DFT results

| compound | space group | case | method | remark | result |
|---|---|---|---|---|---|
| rhombohedral ZnInGaO4 | R3m | Ta on the Zn site (TaZn), ordered host, 1×10²⁰ defects per cm³ in charge state +3, excluding free-carrier scattering | r2SCAN + T-matrix and Boltzmann transport | this method missed its lab check on dopants that give free carriers; the defect's scattering is probably a little low; the real, disordered material conducts heat much less well | average phonon-defect scattering rate at 0.5 THz 0.076 ns⁻¹; average phonon-defect scattering rate at 1 THz 1.8 ns⁻¹ |
| GaSb | - | H interstitial (H(i)), charge +1, defect conc. 1E20 cm-3, w/o free-carrier scattering | r2SCAN + T-matrix and Boltzmann transport | this method missed its lab check on dopants that give free carriers; the defect's scattering is probably a little low; rough, as an atom is too loosely held to be harmonic | average phonon-defect scattering rate at 0.5 THz 0.031 ns⁻¹; average phonon-defect scattering rate at 1 THz 0.87 ns⁻¹; average phonon-defect scattering rate at 1.5 THz 38 ns⁻¹; average phonon-defect scattering rate at 2 THz 21 ns⁻¹; average phonon-defect scattering rate at 3 THz 2.2 ns⁻¹ |
| InN | - | C on the N site (CN), uncharged, spin moment 1 μB per defect, 1e20 defects per cm³ | r2SCAN + T-matrix and Boltzmann transport | this method missed its lab check; leaves out scattering by the defect's spin or reorientation; rough, as its electronic state depends on the k-points; sensitive to a small gap between the defect's levels | average phonon-defect scattering rate at 0.5 THz 0.13 ns⁻¹; average phonon-defect scattering rate at 1 THz 2.3 ns⁻¹; average phonon-defect scattering rate at 1.5 THz 16 ns⁻¹; average phonon-defect scattering rate at 2 THz 50 ns⁻¹; average phonon-defect scattering rate at 3 THz 25 ns⁻¹; average phonon-defect scattering rate at 4 THz 19 ns⁻¹ |
| AlN | - | Co interstitial (Co(i)), charge -1, defect conc. 1E20 cm-3, w/o free-carrier scattering | HSE06 (partly with r2SCAN force constants) + T-matrix and Boltzmann transport | the same calculation in r2SCAN missed its lab check on dopants that give free carriers; the defect's scattering is probably a little low; from a small supercell, whose images affect the defect strongly | average phonon-defect scattering rate at 2 THz 1.1 ns⁻¹; average phonon-defect scattering rate at 3 THz 9.3 ns⁻¹; average phonon-defect scattering rate at 4 THz 120 ns⁻¹; average phonon-defect scattering rate at 6 THz 94 ns⁻¹; average phonon-defect scattering rate at 8 THz 140 ns⁻¹; average phonon-defect scattering rate at 12 THz 150 ns⁻¹ |